Simulation summary

Compound & Space group & Case & Functional & Result & measured \\
\hline
defect chalcopyrite ZnGa2Te4 & I-4 & on the lattice of CdGa2Te4 & HSE06@PBE & computed E$_g$ 1.70 eV & unstrained ZnGa2Te4 (defect chalcopyrite, I-4): band gap = 1.35 eV (298 K) \\
YPd$_2$Si$_2$ & I4/mmm & - & DFT (r2SCAN) & volume per atom 17.0 A^3/atom & - \\